Simulation summary

LAK ΔSCF on r2SCAN geometries predicts that a Ga atom (neighbours O at 1.84, 1.84 and 1.93 Å; H at 1.55 Å; nearest metal Ga at 2.70 Å; 1.55 Å from the defect) at an O vacancy with one H 3.4 Å away (charge +1; as H on metal; the missing O was bonded to 2 Ga and 1 Zn; the metals nearest to the vacant site are Ga at 1.7 Å, Ga at 2.0 Å, Zn at 2.1 Å, Ga at 3.3 Å and Zn at 3.4 Å) in amorphous Ga-Zn oxide (Ga:Zn = 2:1) (remark: not checked against measurements; a learned potential made the glass; without the cell's charged background, about 0.2 eV higher per unit of positive charge) has a core-level Ga 2p binding-energy shift (relative to its element's mean in the defect-free film) of -0.36 eV.
LAK ΔSCF on r2SCAN geometries gives a Ga atom (with a share of the trapped electrons; neighbours O at 1.87, 1.88 and 2.03 Å; H at 1.99 Å; nearest metal Zn at 2.40 Å; 1.72 Å from the defect) at an O vacancy holding one H (charge -1; as H on metal; the missing O was bonded to 2 Ga and 1 Zn; nearest metals Ga at 1.7 Å, Ga at 2.0 Å, Zn at 2.2 Å, Ga at 3.6 Å and Ga at 3.6 Å) in amorphous Ga-Zn oxide (Ga:Zn = 1:1) (remark: not checked against measurements; a learned potential made the glass; metals trap two of the electrons; without the cell's charged background, about 0.2 eV higher per unit of positive charge) a core-level Ga 2p binding-energy shift (relative to its element's mean in the defect-free film) of -0.54 eV.
PBEsol ΔSCF on r2SCAN geometries predicts that the (N_As–S_As) defect complex in zinc-blende gallium(III) arsenide (F-43m) (charge +1, atom: Ga with 1 N at 2.03 Å, 2 As at 2.48 Å and 1 S at 2.62 Å, 2.0 Å from the defect) (remark: such values missed their lab check, which had only other elements; one k-point can split like atoms by about 0.3 eV) has a core-level Ga 2p binding-energy shift (relative to the perfect crystal) of 0.82 eV.
r2SCAN ΔSCF on HSE06 geometries predicts that a Ga atom (bonded to 2 O at 1.83 to 2.06 Å and 2 N at 1.90 Å; 2.0 Å from the defect's centre; 0.8 Å into the GaN from the interface at the Ga face (0001) of GaN) at an N vacancy (charge +3; 1.3 Å into the GaN from the interface at the Ga face (0001) of GaN) in a stack of SiO2 on polar-face GaN (remark: atoms' shifts narrowly missed their lab check; one small model of the interface; includes a wider rearrangement of the stack; atoms move off their sites; not converged with the cell's size) has a core-level Ga 2p binding-energy shift (relative to the mean line inside the GaN without the defect) of 1.89 eV.
LAK ΔSCF on r2SCAN geometries gives a Ga atom (neighbours O at 1.86, 1.90, 1.90, 1.91 and 2.05 Å; nearest metal Ga at 2.67 Å; 2.1 Å from the defect) at an O vacancy (charge +2; the missing O was bonded to 3 Ga; nearest metals Ga at 2.1 Å, Ga at 2.5 Å, Ga at 2.8 Å, Ga at 3.1 Å and Ga at 3.2 Å) in non-crystalline In-Ga oxide of metal composition In:Ga = 1:5 (remark: not checked against measurements; a learned potential made the glass; without the cell's charged background, about 0.2 eV higher per unit of positive charge) a core-level Ga 2p binding-energy shift (relative to its element's mean in the defect-free film) of -0.03 eV.
r2SCAN ΔSCF predicts that a Ga atom (neighbours O at 1.84, 1.88, 1.88 and 1.91 Å; nearest metal In at 3.17 Å) in non-crystalline In-Ga oxide of metal composition In:Ga = 2:1 (defect-free, quenched sample 6) (remark: not checked against measurements; a learned potential made the glass) has a core-level Ga 2p binding-energy shift (relative to its element's mean in the defect-free film) of 0.02 eV.
LAK ΔSCF on r2SCAN geometries predicts that a Ga atom (with a share of the trapped electrons; neighbours O at 1.84, 1.92 and 2.01 Å; nearest metal In at 2.61 Å; 2.63 Å from the defect) at interstitial H (charge -1; as a hydroxyl; nearest metals Ga at 2.5 Å, Ga at 2.6 Å, In at 2.8 Å, Ga at 2.8 Å and Ga at 3.6 Å) in In-Ga-Zn oxide (amorphous, 1:4:1 metal atomic ratio) (remark: not checked against measurements; a learned potential made the glass; metals trap two of the electrons, and in HSE06 such forms are almost never as stable as charge +1; without the cell's charged background, about 0.2 eV higher per unit of positive charge) has a core-level Ga 2p binding-energy shift (relative to its element's mean in the defect-free film) of -0.73 eV.
r2SCAN ΔSCF gives a Ga atom (with a share of the trapped electrons; neighbours O at 1.84, 1.85 and 1.90 Å; nearest metal Ga at 2.66 Å; 1.54 Å from the defect) at an O vacancy (charge 0; the missing O was bonded to 2 Ga and 1 Zn; nearest metals Ga at 1.5 Å, Ga at 1.6 Å, Zn at 1.9 Å, Ga at 3.5 Å and Zn at 3.5 Å) in In-Ga-Zn oxide (amorphous, 1:3:2 metal atomic ratio) (remark: not checked against measurements; a learned potential made the glass) a core-level Ga 2p binding-energy shift (relative to its element's mean in the defect-free film) of -0.10 eV.